Q: What does PBEsol give for the band of the antisymmetric N-H stretch of hydrogen-bonded NH2 bonded to Si (one mode per cell) at the reacting site after the step N-H* + SiMe3(NMe2) → N-SiMe3* + HNMe2 on (10-10)-oriented β-Si3N4 with 4.5 NH2 and 4.5 NH surface species per nm² (1.3 nm² surface cell) (remark: the product may have lower forms)?
A: The average bond length for the stretching mode is 1.026 Å.

Task: estimate the r²SCAN ΔSCF result for a Ga atom (with a share of the trapped electrons; neighbours O at 1.81, 1.91 and 1.95 Å; nearest metal In at 2.57 Å; 3.46 Å from the defect) at interstitial H (charge -1; as a hydroxyl; nearest metals Ga at 2.3 Å, Zn at 2.5 Å, Zn at 2.8 Å, Ga at 2.9 Å and In at 2.9 Å) in amorphous mixed oxide of indium, gallium and zinc in the atomic proportions 2:3:1 (remark: not checked against measurements; a learned potential made the glass; it may ionize in a larger cell; metals trap two of the electrons, and in HSE06 such forms are almost never as stable as charge +1; without the cell's charged background, about 0.2 eV higher per unit of positive charge).
Answer: Ga 2p core-level binding energy shift relative to the Ga average in the defect-free film -0.96 eV

Q: What does harmonic transition-state theory on optB88-vdW//rev-vdW-DF2 give for the reaction C6H6* → cyclo[CCHCHCHCHCH]* + H* on Ru/Si-terminated CsCl-type RuSi(110) precovered with 14.4 Si per nm² (supercell area of 0.97 nm²) (remark: the same calculation in rev-vdW-DF2 missed its lab check on clean surfaces' barriers)?
A: The decadic logarithm of the forward rate coefficient in s⁻¹ at 200 °C is -1.6, the decadic logarithm of the forward rate coefficient in s⁻¹ at 300 °C is 0.8, the decadic logarithm of the forward rate coefficient in s⁻¹ at 400 °C is 2.5 and the log₁₀ of the surface reaction probability per collision from the gas phase at 300 °C is -9.2.

Q: What does HSE06 give for oxygen vacancy with incorporated nitrogen near the interface between amorphous ZrO2 and the amorphous SiO2 beneath it (distance from interface 1 into the amorphous ZrO2: 1.2 Å) (remark: one site in one model; a metastable level; the defect moves or rebonds away from this site; includes a wider rearrangement of the stack; this method missed its lab check)?
A: The ε(+2/+1) − E_VBM, a-ZrO2 is 2.52 eV and the ε(+1/0) − E_VBM, a-ZrO2 is 2.31 eV.